With PBEsol, we obtain for the band of the bend of OH bonded to Ga and In (the highest in wavenumber of 3 such; one mode per cell) on amorphous InGaZnO4 with 6.9 OH/nm² (slab model with a cell area of 1.2 nm²) (remark: not checked against measurements; one small patch, and a learned potential made the glass; rough, from few k-points) an infrared intensity (per cell, summed over both in-plane directions) of 130 km/mol.
Calculations on Heusler AuCuZn2 (Fm-3m) (crystal structure from r2SCAN) with PBEsol (remark: the lattice has imaginary phonons at 295 K in one or more functionals) yield a product ρλ of resistivity and mean free path (constant mean free path) of 8.00 ×10⁻¹⁶ Ω m².
With LAK + Boltzmann transport, we obtain for the bcc Mo(110) surface with randomly deposited N at a coverage of 8.0 atoms/nm² after annealing (mean over 2 configurations, 112 Å² surface unit cell) (remark: the same calculation in r2SCAN missed its lab check) a diffuseness 1 - p of electron scattering (share of drift momentum lost, 0 if specular) of 0.700, an added resistivity times thickness per surface of a thick film (averaged over current directions) of 7.62 μΩ cm nm, an added resistivity times thickness per surface of a thick film (current along [001]) of 9.24 μΩ cm nm and an added resistivity times thickness per surface of a thick film (current along [1-10]) of 6.01 μΩ cm nm.
Calculations on an In dangling bond (backed by two P and one O) near the interface of Al2O3 on In-terminated InP(001) (0.5 Å into the InP from interface 1, the upper cation-terminated (001) face of InP against Al2O3, total charge 0, reaction: In• + H2 → In-H + H) with r²SCAN+rVV10 + transition-state theory with a kT/h prefactor (remark: one path at one site in one model; the released atom ends up bonded, not free; not checked against measurements) yield a log10 of the zero-point-corrected forward rate per second (at 125 °C) of -1.1 and a log10 of the zero-point-corrected forward rate per second (at 400 °C) of 4.8.
With harmonic transition-state theory on rev-vdW-DF2, we obtain for the reaction Rh(EtCp)(cod)* → Rh(cyclo[C(CHCH3)CHCHCHCH])(cod)* + H* on Rh(111) precovered with 1.3 (EtCp) per nm² (1.57 nm² cell, cod: 1,5-cyclooctadiene) (remark: this method missed its lab check on clean surfaces' barriers; any barrier to entering the layer is left out; may be too fast, as any rise to the separated fragments isn't counted) a log10 of the reaction probability per collision from the gas (300 °C, if the layer doesn't block it) of 0.0.
With r²SCAN+rVV10, we obtain for the reaction Ru(dmbd)(CO)3 → C9H9O3Ru* + H* (by C-H scission; Ru(dmbd)(CO)3 = tricarbonyl(2,3-dimethylbutadiene)ruthenium) at a full inhibitor layer of aniline (bound by aniline → C6H6N* + ½ H2; 1.9 per nm²) on pristine Ru(0001) (1.57 nm² periodic slab model) (remark: an unconfirmed saddle; other bonds change too) a reacting C-H distance at the transition state of 1.46 Å, a reacting H-Ru distance at the transition state of 1.64 Å and a reacting C-Ru distance at the transition state of 2.11 Å.
Calculations on the hexagonal stacking band of 4 layers on (111) in boron arsenide (F-43m) (interface pair recurring every 53 Å) with r²SCAN (remark: not checked against measurements; a shift away from the gap comes only from the repetition) yield a calculated band gap narrowing of 0.067 eV, a valence band edge relative to the perfect crystal's of 0.102 eV and a conduction band edge relative to the perfect crystal's of 0.035 eV.
With ωB97X-D3(BJ), we obtain for the gas-phase reaction Al(CH3CH(CH3)O)(CH3)2 + Si(OOH)(OSiH3)3 → Al(OOSi(OSiH3)3)(CH3)2 + CH3CH(CH3)OH (second reactant: a molecular model of a hydroperoxide; surface modeled: silica) (remark: the new group bends back onto the metal, which a surface may not allow) a Al-O distance (new bond in the first product) of 1.83 Å, a Al-O Mayer bond order (new bond in the first product) of 0.77 and a Hirshfeld charge on the Al in the first product of 0.51 e.